{"formula": "orthorhombic scandium selenide Sc2Se3(103) surface", "sg": "#70", "case": "top layer Sc2Se3, then Sc2Se3, from the bulk band edges", "xc": "DFT-HSE06", "E_vac − E_CBM [eV]": 4.24}
{"formula": "rhombohedral barium yttrium oxide Ba3Y4O9(10-11) surface", "sg": "#155", "case": "top layer O, then O and Ba, from the bulk band edges", "xc": "DFT-HSE06", "E_vac − E_CBM [eV]": 0.64}
{"formula": "orthorhombic samarium indium sulfide Sm3InS6(110) surface", "sg": "#58", "case": "top layer S, then In (out of In2S2) and S, from the bulk band edges", "xc": "DFT-HSE06", "remark": "4f levels left out", "E_vac − E_CBM [eV]": 4.56}
{"formula": "monoclinic lanthanum phosphide LaP5(001) surface", "sg": "#11", "case": "top layer La, then P, from the bulk band edges", "xc": "DFT-HSE06", "E_vac − E_CBM [eV]": 3.10}